Relaxed structures from a DFT study of these cases:
- an O vacancy with added N near the interface of amorphous HfO2 on amorphous Al2O3
- an O vacancy near the interface of amorphous HfO2 on amorphous Al2O3

They can include metastable forms and reference structures, such as a clean host or a free molecule. Learned potentials proposed many of the starting structures, and made any amorphous part.

A periodic cell (Al52Hf40NO157, charge -3), relaxed in r2SCAN:
250
Lattice="11 0 0 0 11 0 0 0 23.3476" pbc="T T T"
O 0.773 4.519 0.141
Hf 0.042 6.567 0.208
Hf 4.7 2.243 0.439
O 9.713 3.06 0.53
O 3.757 5.434 0.504
O 7.255 7.295 0.504
Hf 1.39 9.43 0.471
O 2.533 0.195 0.681
Hf 8.208 1.845 0.849
O 1.745 7.445 1.143
Hf 8.079 8.967 1.101
Hf 4.361 9.959 1.077
O 10.123 8.261 1.169
O 4.463 7.789 1.303
O 8.649 0.005 1.502
O 7.452 4.979 1.583
O 1.012 1.938 1.719
O 6.337 9.829 1.793
O 5.059 3.761 1.921
Hf 5.231 5.815 1.948
O 10.151 5.63 2.006
O 4.484 1.241 2.092
Hf 0.089 3.769 2.152
O 1.055 9.722 2.519
O 7.125 1.804 2.674
Hf 2.441 0.735 2.853
Hf 2.806 8.181 2.915
O 1.654 4.418 3.036
O 3.681 10.089 3.026
Hf 10.673 8.271 3.173
O 8.431 9.03 3.181
Hf 8.422 5.263 3.296
O 3.833 6.375 3.318
Hf 7.333 10.877 3.349
O 9.539 3.475 3.523
O 6.589 6.479 3.488
Hf 5.277 2.688 3.661
O 1.163 7.099 3.676
O 3.46 1.93 4.179
O 9.373 6.948 4.199
O 7.082 3.992 4.337
O 8.918 0.538 4.506
O 1.234 0.895 4.464
O 4.491 4.33 4.527
Hf 2.511 5.343 4.556
Hf 7.411 7.945 4.732
O 6.334 9.774 4.742
Hf 8.355 2.503 5.021
O 3.071 8.476 4.996
O 10.734 9.141 4.994
O 6.389 1.597 5.173
Hf 10.732 0.1 5.475
O 1.871 3.612 5.56
Hf 5.647 5.594 5.648
O 7.676 6.103 5.812
O 5.671 7.617 5.822
Hf 4.506 9.302 5.932
O 1.234 6.125 6.049
O 4.084 0.295 6.084
Hf 2.562 1.707 6.091
O 9.985 5.107 6.134
Hf 10.426 7.214 6.112
O 10.238 2.086 6.163
O 8.534 8.615 6.231
O 3.751 5.858 6.479
O 1.361 0.054 6.838
O 8.065 3.184 6.888
O 4.267 2.841 6.969
Hf 0.594 4.171 6.995
Hf 5.58 1.247 7.168
O 0.812 8.248 7.327
O 9.84 10.649 7.404
O 7.658 0.841 7.512
O 6.22 5.017 7.524
Hf 8.358 5.114 7.492
Hf 2.462 6.995 7.634
Hf 7.846 9.854 7.569
O 5.812 10.131 7.665
O 1.551 2.457 7.83
O 3.637 8.725 7.811
O 9.52 6.928 7.886
Hf 9.364 1.817 8.06
O 10.024 3.817 8.416
O 1.494 5.318 8.353
Hf 0.598 9.97 8.36
Hf 4.775 4.073 8.574
O 3.831 0.798 8.681
O 5.922 2.407 8.883
O 4.055 5.952 9.279
O 10.951 0.85 9.356
O 8.319 9.254 9.356
Hf 4.256 9.901 9.398
Hf 2.192 1.672 9.598
O 8.324 5.478 9.558
O 3.144 3.514 9.688
O 2.079 10.343 9.747
O 2.008 7.344 9.804
Hf 9.378 7.35 9.877
O 10.878 8.755 9.921
O 8.783 2.2 9.968
O 5.77 8.496 10.032
Hf 2.15 5.286 10.307
O 5.831 10.989 10.405
Hf 9.552 4.046 10.501
O 0.722 3.834 10.577
Hf 5.562 1.94 10.832
O 5.616 4.029 10.769
Hf 4.534 7.057 10.921
O 10.479 6.085 11.022
Hf 7.19 9.616 11.055
O 3.582 8.903 11.18
Hf 10.188 0.802 11.267
O 3.697 1.527 11.259
Hf 1.487 8.808 11.289
O 8.36 7.913 11.518
O 1.262 1.463 11.569
O 8.246 0.267 11.765
N 3.159 5.974 11.964
O 6.181 6.494 12.042
O 10.112 2.647 12.088
O 8.251 4.436 12.066
Al 6.517 4.75 12.053
O 10.988 10.115 12.108
Al 0.81 3.185 12.221
Al 2.715 1.223 12.72
O 6.468 2.093 12.662
Al 10.701 6.284 12.781
O 1.029 7.487 12.875
Al 7.473 7.352 12.988
O 6.789 9.106 13.011
O 0.491 4.739 13.151
O 2.123 10.496 13.237
Al 8.134 1.341 13.296
O 2.176 2.909 13.364
O 9.024 6.363 13.587
Al 2.729 6.63 13.611
O 4.241 0.666 13.654
O 9.81 0.706 13.713
O 6.572 4.585 13.853
Al 0.338 10.654 13.866
Al 8.362 4.538 13.962
O 3.519 8.223 14.048
Al 5.631 1.567 14.163
O 8.635 2.806 14.297
Al 3.562 10.04 14.265
O 7.022 0.495 14.51
O 4.369 5.888 14.554
Al 1.492 4.075 14.668
Al 6.835 9.734 14.667
O 6.742 7.303 14.756
O 0.854 1.178 14.915
Al 10.213 2.086 14.93
Al 4.888 7.552 15.046
Al 5.391 4.623 15.135
O 1.926 5.823 15.055
O 10.829 9.618 15.219
O 5.192 9.519 15.319
O 5.231 2.813 15.376
O 10.835 3.757 15.392
O 8.234 9.173 15.602
O 8.424 5.178 15.793
O 3.072 10.798 15.79
Al 8.216 7.28 15.867
Al 2.198 1.329 16.038
O 2.408 3.187 15.98
O 9.988 7.051 16.2
O 9.643 1.187 16.341
Al 10.239 5.142 16.432
Al 9.341 10.391 16.353
Al 0.064 8.426 16.498
O 4.346 7.4 16.721
Al 2.247 6.215 16.791
O 5.88 4.873 16.883
Al 4.386 10.278 16.99
Al 5.511 2.393 17.138
O 1.635 7.888 17.129
O 5.29 0.731 17.29
Al 7.66 4.614 17.334
O 0.718 5.463 17.344
O 7.256 2.813 17.37
O 7.401 7.173 17.487
Al 8.519 1.618 17.592
O 10.365 9.668 17.641
O 8.03 10.939 17.624
O 2.498 1.532 17.744
Al 2.55 3.368 17.774
Al 5.663 7.633 17.832
O 9.581 4.311 17.914
O 3.21 5.168 17.866
O 5.593 9.35 18.072
O 2.994 10.041 18.181
O 4.414 3.157 18.389
Al 4.919 4.972 18.442
Al 2.167 8.617 18.658
Al 6.961 10.202 18.771
O 1.184 3.517 18.948
Al 0.165 5.028 19.03
O 9.168 2.014 19.149
O 7.651 5.099 19.067
Al 2.738 0.481 19.239
O 5.373 6.561 19.164
Al 8.072 6.94 19.257
Al 10.746 10.34 19.251
O 9.807 6.776 19.411
O 7.797 8.834 19.535
O 0.91 0.6 19.552
Al 8.845 3.806 19.592
O 0.728 8.937 19.65
O 1.191 6.225 19.901
O 3.137 7.881 19.889
O 6.789 0.407 20.129
Al 1.046 2.278 20.212
O 5.39 4.41 20.238
O 2.796 1.969 20.273
Al 4.023 3.185 20.38
Al 0.045 7.49 20.405
O 9.552 10.77 20.445
O 10.293 4.22 20.534
O 3.843 10.624 20.497
Al 8.349 1.247 20.584
Al 2.75 6.287 20.752
O 7.882 3.012 20.874
Al 5.787 6.06 20.966
O 7.333 6.953 20.971
O 3.022 4.503 21.098
Al 4.049 8.857 21.104
Al 5.328 0.265 21.278
Al 7.352 8.688 21.254
O 5.123 2.209 21.387
O 5.744 9.346 21.445
Al 6.424 3.449 21.653
O 4.382 6.928 21.684
O 0.514 2.413 21.912
O 10.96 7.973 22.089
Al 9.694 10.636 22.21
O 8.609 1.028 22.349
Al 10.4 3.859 22.361
O 6.441 5.064 22.372
O 1.971 6.34 22.364
O 8.458 9.366 22.457
O 9.437 5.462 22.716
O 3.138 8.922 22.669
Al 2.516 4.553 22.879
O 5.105 0.342 23.039
O 0.248 10.982 22.95
O 2.843 2.787 23.218
Al 1.359 1.508 23.337
O 6.641 2.672 23.302
Al 7.787 5.703 23.337
Al 3.334 7.143 23.338

A periodic cell (Al52Hf40NO157, charge -2, net moment 1 μB), relaxed in r2SCAN:
250
Lattice="11 0 0 0 11 0 0 0 23.3476" pbc="T T T"
Al 7.782 5.717 -0.002
O 0.768 4.521 0.139
Hf 0.046 6.561 0.214
Hf 4.707 2.293 0.437
Hf 1.307 9.444 0.413
O 9.699 3.072 0.522
O 3.765 5.448 0.5
O 2.491 0.171 0.637
O 7.174 7.272 0.585
Hf 8.199 1.844 0.837
Hf 4.41 9.99 1.025
O 1.747 7.483 1.134
Hf 8.062 8.962 1.099
O 10.105 8.271 1.153
O 4.418 7.841 1.304
O 8.633 10.994 1.495
O 7.479 4.967 1.59
O 1.003 1.937 1.702
O 6.317 9.851 1.771
O 5.072 3.784 1.934
Hf 5.28 5.833 1.906
O 10.183 5.661 2.014
O 4.446 1.247 2.057
Hf 0.084 3.776 2.149
O 1.057 9.703 2.468
O 7.093 1.789 2.643
Hf 2.417 0.752 2.824
O 3.631 10.068 2.906
O 1.655 4.404 3.035
Hf 2.822 8.143 2.971
Hf 10.662 8.245 3.158
O 8.412 9.018 3.168
Hf 8.414 5.253 3.322
O 3.842 6.36 3.288
Hf 7.342 10.886 3.362
O 9.54 3.476 3.521
O 6.581 6.466 3.49
Hf 5.281 2.679 3.663
O 1.183 7.109 3.675
O 3.468 1.904 4.168
O 9.38 6.942 4.195
O 7.08 3.974 4.338
O 1.238 0.878 4.449
O 8.928 0.536 4.492
O 4.489 4.309 4.546
Hf 2.538 5.293 4.569
Hf 7.412 7.937 4.733
O 6.323 9.757 4.724
Hf 8.365 2.495 5.035
O 3.115 8.492 4.96
O 10.739 9.138 4.957
O 6.408 1.57 5.151
Hf 10.743 0.09 5.477
O 1.883 3.583 5.557
Hf 5.655 5.578 5.658
O 7.688 6.079 5.79
O 5.692 7.605 5.841
O 1.244 6.104 6.034
Hf 4.539 9.29 5.972
O 4.109 0.278 6.072
Hf 2.582 1.683 6.098
O 9.991 5.095 6.133
Hf 10.434 7.199 6.112
O 10.243 2.076 6.161
O 8.544 8.611 6.217
O 3.753 5.875 6.455
O 1.373 0.034 6.825
O 8.063 3.172 6.893
O 4.289 2.827 6.976
Hf 0.599 4.147 6.993
Hf 5.594 1.235 7.179
O 0.822 8.237 7.309
O 9.855 10.632 7.399
O 7.673 0.826 7.506
O 6.226 5.011 7.528
Hf 8.367 5.103 7.496
Hf 2.459 6.975 7.641
Hf 7.867 9.839 7.574
O 5.83 10.111 7.659
O 1.559 2.435 7.824
O 3.641 8.71 7.812
O 9.52 6.924 7.88
Hf 9.376 1.804 8.071
O 1.503 5.294 8.344
O 10.029 3.805 8.412
Hf 0.61 9.957 8.363
Hf 4.8 4.053 8.607
O 3.839 0.776 8.663
O 5.94 2.38 8.897
O 4.066 5.938 9.28
O 10.956 0.833 9.354
O 8.33 9.246 9.362
Hf 4.261 9.886 9.41
Hf 2.205 1.659 9.598
O 8.332 5.468 9.555
O 3.148 3.503 9.679
O 2.089 10.333 9.745
O 2.001 7.327 9.789
Hf 9.381 7.338 9.881
O 10.884 8.745 9.914
O 8.79 2.192 9.969
O 5.777 8.485 10.034
Hf 2.156 5.277 10.307
O 5.834 10.971 10.404
Hf 9.559 4.037 10.51
O 0.727 3.829 10.577
Hf 5.587 1.917 10.849
O 5.625 4.013 10.768
Hf 4.549 7.041 10.925
O 10.48 6.077 11.025
Hf 7.199 9.606 11.062
O 3.712 1.517 11.249
O 3.582 8.883 11.174
Hf 10.196 0.793 11.274
Hf 1.488 8.791 11.29
O 8.365 7.902 11.52
O 1.276 1.458 11.563
O 8.249 0.262 11.768
N 3.16 5.97 11.959
O 6.189 6.477 12.046
O 10.123 2.639 12.087
O 8.257 4.426 12.07
Al 6.522 4.732 12.063
O 0.002 10.108 12.108
Al 0.822 3.179 12.222
Al 2.73 1.22 12.718
O 6.483 2.095 12.675
Al 10.704 6.276 12.785
O 1.032 7.48 12.872
Al 7.478 7.341 12.993
O 6.793 9.096 13.013
O 0.5 4.734 13.152
O 2.133 10.501 13.247
Al 8.146 1.336 13.305
O 2.188 2.904 13.364
O 4.263 0.658 13.639
O 9.029 6.354 13.591
Al 2.733 6.628 13.61
O 9.823 0.705 13.71
O 6.576 4.571 13.863
Al 0.349 10.654 13.871
Al 8.368 4.533 13.973
O 3.525 8.222 14.046
Al 5.642 1.562 14.171
O 8.646 2.802 14.303
Al 3.575 10.042 14.268
O 7.031 0.488 14.517
O 4.374 5.877 14.545
Al 1.498 4.083 14.669
Al 6.836 9.725 14.67
O 6.743 7.299 14.76
O 0.86 1.183 14.92
Al 10.225 2.09 14.934
Al 4.888 7.542 15.043
Al 5.388 4.612 15.141
O 1.932 5.831 15.057
O 10.832 9.621 15.22
O 5.193 9.517 15.327
O 5.236 2.796 15.396
O 10.842 3.764 15.401
O 8.235 9.17 15.609
O 8.428 5.178 15.803
O 3.099 10.83 15.789
Al 8.215 7.281 15.873
Al 2.204 1.349 16.038
O 2.418 3.202 15.981
O 9.987 7.054 16.209
O 9.652 1.191 16.344
Al 10.25 5.154 16.438
Al 9.341 10.395 16.351
Al 0.063 8.43 16.499
O 4.324 7.374 16.715
Al 2.272 6.235 16.792
O 5.873 4.876 16.89
Al 4.38 10.295 16.998
O 1.634 7.902 17.133
Al 5.521 2.39 17.161
Al 7.654 4.637 17.341
O 0.733 5.48 17.349
O 5.317 0.723 17.359
O 7.264 2.829 17.382
O 7.387 7.167 17.488
Al 8.526 1.629 17.588
O 10.359 9.67 17.641
O 8.029 10.952 17.619
O 2.502 1.55 17.746
Al 2.547 3.386 17.775
Al 5.646 7.626 17.825
O 9.597 4.346 17.937
O 3.209 5.175 17.885
O 5.561 9.339 18.062
O 2.981 10.059 18.183
O 4.418 3.162 18.407
Al 4.919 4.977 18.451
Al 2.154 8.636 18.66
Al 6.912 10.238 18.734
O 1.185 3.529 18.954
Al 0.171 5.036 19.028
O 7.647 5.115 19.078
Al 2.723 0.497 19.238
O 9.168 2.028 19.151
O 5.361 6.57 19.173
Al 10.731 10.355 19.242
Al 8.049 6.964 19.265
O 0.893 0.616 19.548
O 9.777 6.837 19.461
O 7.729 8.857 19.518
Al 8.846 3.823 19.595
O 0.723 8.964 19.661
O 1.166 6.245 19.918
O 3.118 7.896 19.897
O 6.764 0.42 20.123
Al 1.034 2.288 20.209
O 2.784 1.977 20.285
O 5.389 4.423 20.254
Al 4.014 3.194 20.377
Al 0.04 7.527 20.428
O 9.523 10.769 20.431
O 10.293 4.231 20.545
O 3.827 10.638 20.505
Al 8.328 1.258 20.57
Al 2.734 6.297 20.747
O 7.881 3.026 20.877
Al 5.77 6.079 20.975
O 7.309 6.978 20.99
O 3.017 4.516 21.098
Al 4.026 8.876 21.106
Al 7.31 8.717 21.23
Al 5.314 0.292 21.272
O 5.112 2.229 21.397
O 5.711 9.37 21.494
Al 6.419 3.473 21.644
O 4.364 6.951 21.693
O 0.503 2.409 21.914
O 0.024 8.04 22.125
Al 9.641 10.624 22.188
O 8.567 1.016 22.34
Al 10.393 3.865 22.357
O 6.427 5.083 22.39
O 1.96 6.339 22.37
O 8.431 9.337 22.452
O 9.437 5.502 22.72
O 3.116 8.943 22.688
Al 2.515 4.562 22.876
O 0.19 10.967 22.939
O 5.119 0.381 23.042
O 2.838 2.796 23.221
Al 1.354 1.519 23.319
O 6.647 2.7 23.297
Al 3.318 7.15 23.333

A periodic cell (Al52Hf40NO157, charge -1), relaxed in r2SCAN:
250
Lattice="11 0 0 0 11 0 0 0 23.3476" pbc="T T T"
Al 3.342 7.154 0.014
O 0.774 4.513 0.15
Hf 0.075 6.551 0.265
Hf 1.215 9.492 0.323
Hf 4.714 2.289 0.447
O 2.434 0.164 0.519
O 9.682 3.085 0.5
O 3.785 5.444 0.528
O 7.136 7.252 0.639
Hf 8.18 1.847 0.799
Hf 4.522 9.99 0.971
Hf 8.073 8.943 1.063
O 1.773 7.607 1.161
O 10.056 8.222 1.155
O 4.441 7.82 1.333
O 8.607 10.989 1.462
O 7.489 4.974 1.597
O 0.992 1.94 1.662
O 6.327 9.825 1.779
Hf 5.37 5.817 1.867
O 4.414 1.133 2.008
O 5.075 3.749 1.963
O 10.193 5.63 2.016
Hf 0.067 3.764 2.154
O 0.88 9.877 2.329
O 7.053 1.766 2.614
Hf 2.333 0.717 2.743
O 3.435 9.929 2.655
O 1.645 4.426 3.031
Hf 2.893 7.998 3.085
Hf 10.647 8.382 3.16
O 8.438 9.044 3.16
Hf 8.446 5.281 3.344
O 3.905 6.286 3.338
Hf 7.376 10.893 3.355
O 9.54 3.485 3.539
O 6.602 6.472 3.494
Hf 5.275 2.623 3.681
O 1.154 7.209 3.678
O 3.438 1.854 4.102
O 9.422 6.986 4.184
O 7.082 3.995 4.344
O 1.215 0.868 4.411
O 8.926 0.566 4.497
O 4.508 4.246 4.588
Hf 2.589 5.139 4.601
Hf 7.456 7.958 4.746
O 6.329 9.759 4.696
O 3.197 8.501 4.984
O 10.76 9.184 4.992
Hf 8.363 2.523 5.072
O 6.43 1.596 5.193
Hf 10.73 0.144 5.497
O 1.837 3.528 5.548
Hf 5.752 5.568 5.597
O 7.758 6.067 5.745
O 5.71 7.58 5.839
O 1.38 6.114 6.043
Hf 4.617 9.324 6.035
O 4.148 0.289 6.052
Hf 2.583 1.633 6.069
Hf 10.537 7.215 6.108
O 10.234 2.096 6.194
O 10.074 5.142 6.154
O 8.542 8.663 6.227
O 3.836 5.666 6.618
O 1.378 0.049 6.808
O 4.241 2.817 6.838
O 8.097 3.225 6.912
Hf 0.64 4.182 7.055
Hf 5.581 1.308 7.281
O 0.894 8.236 7.361
O 9.863 10.689 7.41
O 6.278 5.038 7.496
Hf 8.413 5.136 7.53
Hf 7.896 9.921 7.586
O 5.855 10.176 7.638
O 7.659 0.921 7.665
Hf 2.57 6.995 7.702
O 1.591 2.469 7.828
O 9.538 6.963 7.853
O 3.685 8.755 7.857
Hf 9.395 1.878 8.138
Hf 4.583 4.216 8.29
O 10.078 3.856 8.434
O 1.49 5.391 8.422
Hf 0.616 9.998 8.377
O 3.844 0.88 8.595
O 5.811 2.678 8.915
O 4.03 6.017 9.222
O 8.364 9.298 9.342
O 10.933 0.889 9.376
Hf 4.275 10.063 9.46
Hf 2.198 1.745 9.641
O 8.385 5.47 9.596
O 3.172 3.601 9.692
O 2.091 10.442 9.715
Hf 9.415 7.375 9.851
O 10.944 8.778 9.915
O 2.2 7.394 9.976
O 5.727 8.566 9.976
O 8.812 2.324 10.056
O 5.876 0.093 10.337
Hf 2.115 5.312 10.394
O 0.755 3.779 10.577
Hf 9.608 4.133 10.623
Hf 4.404 7.268 10.821
Hf 5.55 2.162 10.909
O 10.631 6.136 10.908
Hf 7.179 9.674 11.021
O 3.703 1.465 11.213
O 3.581 9.095 11.242
Hf 10.184 0.869 11.311
O 5.343 4.003 11.439
O 8.225 7.828 11.364
Hf 1.462 8.944 11.372
O 1.285 1.467 11.596
O 8.301 0.236 11.748
N 3.329 5.886 12.046
O 10.957 10.153 12.103
O 10.18 2.67 12.205
O 5.913 6.699 12.163
Al 0.873 3.205 12.267
O 9.021 4.901 12.495
Al 2.736 1.198 12.715
O 6.494 1.864 12.715
Al 5.108 5.195 12.698
Al 10.416 6.212 12.757
O 0.922 7.493 12.78
Al 7.399 7.415 12.918
O 6.824 9.18 12.961
O 0.71 4.882 13.088
O 2.098 10.405 13.203
Al 8.076 1.131 13.379
O 2.263 2.923 13.359
Al 2.384 6.65 13.477
O 4.187 0.623 13.671
O 9.79 0.625 13.752
O 6.526 4.481 13.844
O 8.987 7.03 13.769
Al 0.326 10.621 13.885
Al 8.253 4.313 13.989
O 3.404 8.098 14.016
Al 5.631 1.423 14.203
O 8.559 2.635 14.341
Al 3.528 9.964 14.262
O 4.517 5.622 14.437
O 6.98 0.333 14.626
Al 1.572 4.1 14.662
O 6.628 7.422 14.743
Al 6.783 9.539 14.711
O 0.894 1.177 14.834
Al 10.226 2.055 14.886
Al 4.79 7.399 14.935
O 2.036 5.832 15.066
O 10.871 9.591 15.243
O 10.865 3.759 15.287
Al 5.494 4.413 15.26
O 5.067 9.455 15.268
O 5.286 2.625 15.511
Al 8.377 7.249 15.569
O 8.477 5.131 15.667
O 8.244 9.136 15.651
O 3.059 10.793 15.794
Al 2.199 1.334 16.017
O 2.432 3.182 15.98
O 10.076 6.991 16.215
O 9.754 1.185 16.363
Al 10.326 5.142 16.387
Al 9.335 10.379 16.362
Al 0.088 8.399 16.522
O 4.264 7.156 16.615
Al 2.398 6.239 16.806
O 5.894 4.863 16.928
Al 4.343 10.218 16.968
O 1.659 7.874 17.181
Al 5.612 2.26 17.28
Al 7.704 4.844 17.338
O 0.826 5.417 17.319
O 7.313 2.863 17.424
O 7.467 6.954 17.363
O 5.398 0.564 17.55
O 8.051 0.004 17.604
Al 8.6 1.672 17.566
O 10.358 9.636 17.648
O 2.535 1.527 17.732
Al 5.692 7.461 17.655
Al 2.555 3.365 17.773
O 9.604 4.44 17.913
O 5.556 9.176 17.855
O 3.242 5.109 17.952
O 2.995 10.03 18.205
O 4.476 3.09 18.448
Al 4.955 4.912 18.495
Al 6.754 10.309 18.552
Al 2.141 8.628 18.699
O 1.174 3.494 18.943
Al 0.205 5.018 18.997
O 9.221 2.054 19.15
O 7.652 5.138 19.131
O 5.386 6.556 19.121
Al 2.717 0.482 19.235
Al 8.03 7.011 19.229
Al 10.708 10.339 19.23
O 7.591 8.889 19.392
O 0.88 0.599 19.53
O 9.739 6.96 19.511
Al 8.829 3.838 19.578
O 0.727 8.983 19.706
O 3.097 7.888 19.944
O 1.134 6.239 19.954
O 6.72 0.409 20.081
Al 1.005 2.261 20.188
O 2.761 1.962 20.292
O 5.354 4.439 20.291
Al 3.985 3.185 20.398
O 9.47 10.757 20.391
Al 8.285 1.259 20.503
O 10.277 4.25 20.535
Al 0.032 7.551 20.47
O 3.812 10.628 20.527
O 7.833 3.014 20.826
Al 2.716 6.286 20.771
Al 5.788 6.114 20.951
O 7.297 7.044 20.976
O 2.986 4.509 21.125
Al 7.277 8.787 21.124
Al 4.019 8.871 21.134
Al 5.311 0.303 21.255
O 5.087 2.239 21.427
O 5.689 9.385 21.547
Al 6.404 3.495 21.633
O 4.368 6.955 21.709
O 0.493 2.414 21.9
Al 9.559 10.638 22.138
O 0.106 8.09 22.185
O 8.498 1.026 22.298
Al 10.399 3.884 22.337
O 6.464 5.114 22.374
O 1.972 6.346 22.422
O 8.397 9.32 22.415
O 9.472 5.554 22.727
O 3.148 8.963 22.771
Al 2.527 4.562 22.901
O 0.098 10.959 22.884
O 5.191 0.399 23.038
O 2.845 2.799 23.237
Al 1.363 1.554 23.273
O 6.638 2.745 23.298
Al 7.807 5.735 23.342
